crystal; space group; theory; remark; electron effective mass [electron masses]
triclinic Y2Cl2I3Br; P1; HSE06+D3(BJ); doubtful; 1.04
triclinic MgGa2O3Se; P1; DFT-PBEsol; -; 0.24
tetragonal Tl3InF4; I4mm; LMBJ; -; 0.39
tetragonal K2BeO2; I4/mmm; PBEsol+D3(BJ); -; 0.49
monoclinic ScVO4; P2/c; DFT-r2SCAN; -; 3.31
hexagonal BaSrPH; P63mc; mBJ; -; 1.58
orthorhombic Li2SnSSe2; Imm2; rev-vdW-DF2; -; 0.28
rhombohedral SrBiSbSnO6; R3; DFT-PBEsol; doubtful; 1.45
monoclinic Cs3KAu2P2; Pm; DFT-HSE06; doubtful; 0.39
Y2TeH4; R-3m; DFT-PBEsol; doubtful; 0.56
tetragonal GaAl2As2Sb; I-4m2; DFT (LDA); doubtful; 0.08
rhombohedral RbK2Cu3As2; R-3m; DFT-r2SCAN; doubtful; 0.37
orthorhombic InGaMgO4; Imma; r2SCAN+D4; -; 0.29
cubic In3TaS4; I-43m; EV93; -; 0.95
Rb2AsOF5; I4mm; DFT (LDA); -; 0.76
Mg4AlNbO8; F-43m; DFT-PBEsol; doubtful; 2.71
triclinic AlClIBr; P1; r2SCAN+D3(BJ); doubtful; 0.98
rhombohedral La3AsO6; R-3; r2SCAN+D3(BJ)-ATM; -; 1.69
rhombohedral Pb4ZnS3Se2; R3m; MS-B86bl; -; 0.26
cubic Sr4Ga6O12Te; I-43m; MGGAC; -; 0.40
triclinic Na2AsPS4; P1; DFT (LDA); -; 0.48
tetragonal MgInAlS4; I-4; optB88-vdW; -; 0.29
trigonal In5GaP5As; P3m1; TASK; -; 0.14
MgCuP; P4/nmm; TPSS; doubtful: the gap is so narrow that the bands may be inverted; 0.47
Sr2YSbO6; C2/m; DFT-PBEsol; -; 0.42
monoclinic K2CdThS4; P2/m; DFT-HSE06; -; 0.70
hexagonal ScTlSe2; P63/mmc; DFT-r2SCAN; doubtful; 0.42
monoclinic InGaSSe2; Cc; HSE12s; -; 0.19
tetragonal Sr4SSe3; P4/mmm; r2SCAN+D3(BJ); doubtful; 0.39
LaAg2InO4; P-3m1; DFT-PBEsol; -; 0.37
monoclinic Sr2ThLi2Te5; C2/m; DFT-r2SCAN; -; 0.51
SrMg2Zr2O7; Imm2; AK13; -; 0.65